DFT results

Calculations on Zn at the fcc Rh Σ9 (114)[1-10] symmetric tilt GB (replacing the most tightly squeezed rhodium atom, one solute atom for every 1.23 nm²) with r2SCAN (remark: this method missed its lab check) yield a segregation energy relative to a substitutional site in bulk Rh (negative = favorable segregation) of -0.09 eV.